- the gas-phase dissociation TaO2Cl⁺ → TaOCl + O⁺: ωB97M-V//ωB97X-D3(BJ) (remark: not checked against measurements; a ground state's spin is unsure; spin-contaminated; lacks the spin-orbit correction) dissociation energy at 0 K 10.16 eV
- gas-phase dissociation thiophene⁺ → C4H3S (SMILES [c]1ccsc1) + H⁺: ωB97M-V//ωB97X-D3(BJ) (remark: not checked against measurements) dissociation energy at 0 K 9.71 eV
- gas-phase dissociation SnMe2I⁻ → SnMe2 + I⁻: ωB97M-V//ωB97X-D3(BJ) (remark: not checked against measurements) dissociation energy at 0 K 1.29 eV
- gas-phase dissociation GeH2(iPr)⁻ → GeH(iPr) + H⁻: ωB97M-V//ωB97X-D3(BJ) (remark: not checked against measurements) dissociation energy at 0 K 3.10 eV
- neutral loss of WBr4 from rearranged gaseous WOBr4⁺ yielding O⁺: ωB97M-V//ωB97X-D3(BJ) (remark: not checked against measurements) dissociation energy at 0 K 10.02 eV
- NH2 elimination from gaseous WCl(NH2)⁺ yielding WCl⁺: ωB97M-V//ωB97X-D3(BJ) (remark: not checked against measurements) dissociation energy at 0 K 4.82 eV
- gas-phase dissociation Me2SO2⁻ (in loosely held pieces) → CH3SO2CH2 + H⁻, parent molecule: dimethyl sulfone: ωB97M-V//ωB97X-D3(BJ) (remark: not checked against measurements; the ion is at best metastable; a dipole-bound anion wouldn't show in this basis) dissociation energy at 0 K 3.28 eV
- formation of the I⁺ fragment ion from gaseous SiOI2⁺ by neutral loss of SiOI: ωB97M-V//ωB97X-D3(BJ) (remark: not checked against measurements) dissociation energy at 0 K 3.05 eV
- gas-phase dissociation Zn(SiMe3)2⁺ → Zn(SiMe3) + SiMe3⁺: ωB97M-V//ωB97X-D3(BJ) (remark: not checked against measurements) dissociation energy at 0 K 1.93 eV
- fragmentation of gaseous CHClI⁺ to CHI⁺ and a neutral Cl atom: ωB97M-V//ωB97X-D3(BJ) (remark: not checked against measurements) dissociation energy at 0 K 4.38 eV
- gas-phase dissociation Ru(acac)⁺ → Ru⁺ + acac, acac: acetylacetonato: ωB97M-V//ωB97X-D3(BJ) (remark: not checked against measurements; an atom's spin-orbit lowering may be too small) dissociation energy at 0 K 3.81 eV
- gas-phase dissociation SiMe3(NCO)⁺ → SiMe3 + NCO⁺: ωB97M-V//ωB97X-D3(BJ) (remark: not checked against measurements) dissociation energy at 0 K 7.43 eV
- the gas-phase dissociation RuH2(CO)3⁺ (rearranged) → RuH2(CO)2⁺ (rearranged) + CO: ωB97M-V//ωB97X-D3(BJ) (remark: not checked against measurements; unsure, as CCSD(T) disagrees) dissociation energy at 0 K 1.76 eV
- unimolecular decomposition PtBr(CO)2⁻ → Br + Pt(CO)2⁻ in vacuum: ωB97M-V//ωB97X-D3(BJ) (remark: not checked against measurements) dissociation energy at 0 K 3.86 eV
- gas-phase dissociation InCl2(NMe3)⁻ → InCl(NMe3)⁻ + Cl: ωB97M-V//ωB97X-D3(BJ) (remark: not checked against measurements) dissociation energy at 0 K 4.94 eV
- the gas-phase dissociation RhCp(CO)(NMe3)⁺ → RhCp(NMe3)⁺ + CO: ωB97M-V//ωB97X-D3(BJ) (remark: not checked against measurements) dissociation energy at 0 K 1.50 eV
- gas-phase dissociation C6H5Cl⁻ (much stretched) → Ph + Cl⁻, parent molecule: chlorobenzene: ωB97M-V//ωB97X-D3(BJ) (remark: not checked against measurements; the ion is at best metastable) dissociation energy at 0 K 0.27 eV
- the gas-phase dissociation ClOF⁻ → ClO⁻ + F: ωB97M-V//ωB97X-D3(BJ) (remark: not checked against measurements) dissociation energy at 0 K 2.32 eV
- gas-phase dissociation TaEtCl3⁻ → TaEtCl2 + Cl⁻: ωB97M-V//ωB97X-D3(BJ) (remark: not checked against measurements; a ground state's spin is unsure) dissociation energy at 0 K 2.55 eV
- fragmentation of gaseous TaH2⁺ to TaH⁺ and a neutral H atom: ωB97M-V//ωB97X-D3(BJ) (remark: not checked against measurements) dissociation energy at 0 K 2.71 eV
- OH⁻ + Mn(OH) fragmentation channel of gas-phase Mn(OH)2⁻: ωB97M-V//ωB97X-D3(BJ) (remark: not checked against measurements) dissociation energy at 0 K 3.55 eV
- the gas-phase dissociation YCl2⁺ → YCl + Cl⁺: ωB97M-V//ωB97X-D3(BJ) (remark: not checked against measurements) dissociation energy at 0 K 11.29 eV
- NCO⁻ + BH2 fragmentation channel of gas-phase BH2(NCO)⁻: ωB97M-V//ωB97X-D3(BJ) (remark: not checked against measurements) dissociation energy at 0 K 2.66 eV
- gas-phase dissociation ZnEt(nPr)⁺ → Zn(nPr) + C2H5⁺: ωB97M-V//ωB97X-D3(BJ) (remark: not checked against measurements) dissociation energy at 0 K 2.68 eV
- gas-phase dissociation YMeCl2⁻ → YMeCl + Cl⁻: ωB97M-V//ωB97X-D3(BJ) (remark: not checked against measurements) dissociation energy at 0 K 2.95 eV
- the gas-phase dissociation InCl(NMe2)⁺ (in loosely held pieces) → In(NMe2) + Cl⁺: ωB97M-V//ωB97X-D3(BJ) (remark: not checked against measurements) dissociation energy at 0 K 10.13 eV
- gas-phase dissociation AlMe3(PMe3)⁺ → AlMe3⁺ + PMe3: ωB97M-V//ωB97X-D3(BJ) (remark: not checked against measurements) dissociation energy at 0 K 2.03 eV
- the gas-phase dissociation AlMe(iPr)⁺ → AlMe + iPr⁺: ωB97M-V//ωB97X-D3(BJ) (remark: not checked against measurements) dissociation energy at 0 K 2.63 eV
- gas-phase dissociation AlMe2(NH3)⁺ → AlMe2⁺ + NH3: ωB97M-V//ωB97X-D3(BJ) (remark: not checked against measurements) dissociation energy at 0 K 2.06 eV
- OH⁻ + Bi(OH) fragmentation channel of gas-phase Bi(OH)2⁻: ωB97M-V//ωB97X-D3(BJ) (remark: not checked against measurements) dissociation energy at 0 K 2.38 eV
- the gas-phase dissociation CrO2Br⁺ → CrOBr + O⁺: ωB97M-V//ωB97X-D3(BJ) (remark: not checked against measurements; unsure, as CCSD(T) disagrees; the double hybrid and the other functionals disagree; a ground state's spin is unsure) dissociation energy at 0 K 7.34 eV
- unimolecular decomposition of the isolated Mo(CO)(PF3) cation to Mo(CO) + PF3⁺: ωB97M-V//ωB97X-D3(BJ) (remark: not checked against measurements; a ground state's spin is unsure) dissociation energy at 0 K 6.18 eV